DFT results

## diamond cubic Si, substitutional iridium, charge 0, spin 1/2, about C3v symmetry, nucleus: Si with 4 Si at 2.35 to 2.36 Å, 7.62 Å from the atom with the most spin, mean of 3 alike
PBEsol on HSE06 geometries results
remark: rough, as it's sensitive to the k-mesh; the isotropic part lacks core polarization
²⁹Si a_iso: -4.41 MHz
b(²⁹Si) (A∥ = a + 2b): -1.27 MHz